First-principles data

crystal; symmetry; method; remark; result
trigonal Pt9Li2Ag; P-3m1; MACE-MPA-0 (machine-learned potential); -; "shear modulus (Hill average) 68.82 GPa; Young's modulus (Hill average) 182.9 GPa; highest zone-centre vibration of the computed cell 336.0 cm⁻¹; energy of mixing from Pt3Ag and Pt3Li in the Pm-3m structure 14.93 meV/atom; Poisson's ratio (Hill average) 0.329; longitudinal speed of sound in a polycrystal 3.941 km/s"
tetragonal In2GaAsSb2; I-4m2; GGA-PBEsol; -; "shear modulus (Hill average) 24.88 GPa; Young's modulus (Hill average) 63.87 GPa; elastic constant C11 86.25 GPa; elastic constant C12 23.37 GPa; elastic constant C13 37.84 GPa; elastic constant C33 72.46 GPa"
orthorhombic Hf3Pt2PdZnIn2; Amm2; SevenNet-l3i5 (machine-learned potential); -; "shear modulus (Hill average) 26.62 GPa; Young's modulus (Hill average) 74.95 GPa; Poisson's ratio (Hill average) 0.408; longitudinal speed of sound in a polycrystal 3.617 km/s; transverse speed of sound in a polycrystal 1.427 km/s; elastic Debye temperature 181.3 K"
rhombohedral FeCo3Ni4; R3m; MEAM (force field); -; "shear modulus (Hill average) 86.38 GPa; Young's modulus (Hill average) 227.8 GPa; elastic constant C11 336.2 GPa; elastic constant C12 144.3 GPa; elastic constant C13 141.1 GPa; elastic constant C33 356.6 GPa"
monoclinic MgCu2SiSe3Te; Cm; PET-OMat-S (machine-learned potential); -; "shear modulus (Hill average) 22.82 GPa; Young's modulus (Hill average) 60.22 GPa; Poisson's ratio (Hill average) 0.320; longitudinal speed of sound in a polycrystal 4.264 km/s; transverse speed of sound in a polycrystal 2.195 km/s; elastic Debye temperature 254.2 K"
SrZrAs2O8; C2/m; r²SCAN; -; "shear modulus (Hill average) 36.27 GPa; Young's modulus (Hill average) 89.40 GPa; Poisson's ratio (Hill average) 0.232; longitudinal speed of sound in a polycrystal 4.968 km/s; transverse speed of sound in a polycrystal 2.933 km/s; elastic Debye temperature 392.4 K"
monoclinic FePtCo2Mn8; Pm; r²SCAN; doubtful; "shear modulus (Hill average) 34.84 GPa; Young's modulus (Hill average) 94.78 GPa; highest zone-centre vibration of the computed cell 292.6 cm⁻¹; Poisson's ratio (Hill average) 0.360; longitudinal speed of sound in a polycrystal 4.487 km/s; transverse speed of sound in a polycrystal 2.097 km/s"
RbGaF3; P-1; GGA-PBEsol; -; "shear modulus (Hill average) 9.17 GPa; Young's modulus (Hill average) 23.62 GPa; Poisson's ratio (Hill average) 0.288; longitudinal speed of sound in a polycrystal 2.880 km/s; transverse speed of sound in a polycrystal 1.573 km/s"
trigonal PdNi3GeSi; P3m1; PET-OMat-S (machine-learned potential); -; "shear modulus (Hill average) 52.38 GPa; Young's modulus (Hill average) 142.5 GPa; elastic constant C11 282.0 GPa; elastic constant C12 184.4 GPa; elastic constant C13 114.4 GPa; elastic constant C33 199.8 GPa"
Pd2InAl; P4/mmm; PET-OMat-S (machine-learned potential); -; "shear modulus (Hill average) 41.89 GPa; Young's modulus (Hill average) 112.5 GPa; elastic constant C11 169.1 GPa; elastic constant C12 101.9 GPa; elastic constant C13 93.74 GPa; elastic constant C33 157.0 GPa"
trigonal CsCaSbCl6; P312; MACE-MPA-0 (machine-learned potential); -; "shear modulus (Hill average) 4.40 GPa; Young's modulus (Hill average) 11.34 GPa; elastic constant C11 20.12 GPa; elastic constant C12 9.49 GPa; elastic constant C13 4.51 GPa; elastic constant C33 10.20 GPa"
orthorhombic Sc2Pd8Zn2In3Ga; Immm; MACE-MPA-0 (machine-learned potential); doubtful: it relaxed to a cell whose proportions differ from the given one's by over 8%; "shear modulus (Hill average) 28.51 GPa; Young's modulus (Hill average) 78.73 GPa; highest zone-centre vibration of the computed cell 216.6 cm⁻¹; energy of mixing from ScPd4ZnGa2 and ScPd4ZnIn2 in the Immm structure 2.153 meV/atom; Poisson's ratio (Hill average) 0.381; longitudinal speed of sound in a polycrystal 3.998 km/s"
Cs2RhF4Cl2; I4/mmm; GGA-PBEsol; -; "shear modulus (Hill average) 5.93 GPa; Young's modulus (Hill average) 15.07 GPa; elastic constant C11 36.08 GPa; elastic constant C12 8.83 GPa; elastic constant C13 3.89 GPa; elastic constant C33 10.86 GPa"
rhombohedral CdInAsS; R3m; GGA-PBEsol; -; "shear modulus (Hill average) 22.22 GPa; Young's modulus (Hill average) 59.04 GPa; elastic constant C11 93.65 GPa; elastic constant C12 42.57 GPa; elastic constant C13 36.15 GPa; elastic constant C33 98.86 GPa"
Ta2IrCo2; P4/mbm; PET-OMat-S (machine-learned potential); -; "shear modulus (Hill average) 103.5 GPa; Young's modulus (Hill average) 273.0 GPa; elastic constant C11 362.7 GPa; elastic constant C12 189.2 GPa; elastic constant C13 197.3 GPa; elastic constant C33 361.2 GPa"
orthorhombic V2MoSi; Ama2; PET-MAD-S 1.6 (machine-learned potential); -; "shear modulus (Hill average) 123.2 GPa; Young's modulus (Hill average) 310.9 GPa; Poisson's ratio (Hill average) 0.262; longitudinal speed of sound in a polycrystal 7.371 km/s; transverse speed of sound in a polycrystal 4.189 km/s; elastic Debye temperature 584.4 K"